First-principles data

monoclinic Ir$_8$Sc$_7$K$_{15}$O$_{30}$ [Cm, no. 8] by DFT-HSE06 => total magnetic moment per atom 0.00 Bohr magnetons per atom
tetragonal NiHf$_2$Ge$_2$PS [P4/nmm, no. 129] by DFT-r2SCAN => bulk modulus K 145 GPa
DyScS3 [Pnma] by r2SCAN+rVV10 => crystallographic density D$_x$ 4.82 g/cm^3, decomposition energy ΔE$_d$ (compound minus competing phases) 3 meV/atom
Sc2Ti2C3 [C2/m] by DFT-r2SCAN (remark: the magnetic order is undecided) => total magnetic moment per atom 0.06 Bohr magnetons per atom